Simulation summary

At the SCAN+rVV10 level, FeAuSb₄ in P2₁/c, No. 14 shows a near-Fermi-level density of states (DOS, window half-width ≈ 0.4 eV) of 0.554 states/eV per atom.
At the r2SCAN meta-GGA level, Cs₄MgAsP in R3m, No. 160 shows a ΔHf of -0.5 eV/atom.
According to HSE06 hybrid DFT, a neutral As vacancy in In3GaP3As in P3m1 (32-atom cell) has a computed largest spacing between adjacent energy levels near the Fermi level of 0.376 eV and a computed HOMO-LUMO gap of 0.000 eV.
According to optPBE-vdW, a P_S center (next to 3 W) in ordered W₀.₅Mo₀.₅STe in P2₁/m, No. 11 (1 in 8) has a substitution energy E_sub of 1.4 eV.
According to r²SCAN+D3(BJ), a neutral Y vacancy (site 1 of 2) in La3Y2LuO9 in P3m1 (30-atom cell, from the pure elements) has a ΔEf of 12.5 eV.
At the rVV10 level, ordered HfS₀.₄Se₁.₂Te₀.₄ in P3m1, No. 156 shows a near-Fermi-level density of states (DOS, window half-width ≈ 0.4 eV) of 0.221 states/eV per atom.
At the DFT (PBEsol) level, a neutral V_As center (site 2 of 2) in MnHfAs₂O₈ in I4̄m2, No. 119 (36-atom cell) (remark: not the ground state) shows a net spin magnetisation per cell of 10 μB and a largest local magnetic moment (spin contribution) of 4.220 μB.
At the r2SCAN meta-GGA level, Hf3Zr2MnGaSb2 in Amm2 shows a near-Fermi-level density of states (DOS, window half-width ≈ 0.4 eV) of 0.494 states/eV per atom, a spin polarization around the Fermi energy of 9.29 %, a modulus of rigidity (Hill average) of 50.32 GPa, an aggregate Young's modulus Y (VRH) of 130.5 GPa, a maximum phonon frequency at Γ (simulation cell) of 273.4 cm⁻¹ and a largest local magnetic moment (spin contribution) of 4.207 μB.
According to MS-B86bl, 4H-NbSe₂ in P6̄m2, No. 187 has a near-Fermi-level density of states (DOS, window half-width ≈ 0.4 eV) of 0.720 states/eV per atom.
At the r2SCAN meta-GGA level, a neutral Rh_Nb center in NbRh₂Zn in I4/mmm, No. 139 (32-atom cell) shows a mean radial displacement of the defect's first coordination shell (positive outward) of -0.028 angstrom and a largest displacement magnitude among host-lattice atoms of 0.100 angstrom.
According to r²SCAN+D4, an As_S center (next to 2 Hg and 4 Mg) in ordered Mg₀.₇₅Hg₀.₂₅S in Cmmm, No. 65 (1 in 16) (remark: doubtful: it includes the strain energy of another functional's geometry) has a substitution energy E_sub of 2.7 eV.
At the HSE06 hybrid DFT level, a Zn_Ag center (site 2 of 2) in Ag₃NbSe₂Te₂ in Cmm2, No. 35 (1 in 12) shows a computed largest spacing between adjacent energy levels near the Fermi level of 0.677 eV, a computed HOMO-LUMO gap of 0.631 eV, a net spin magnetisation per cell of 1 μB and a largest local magnetic moment (spin contribution) of 0.416 μB.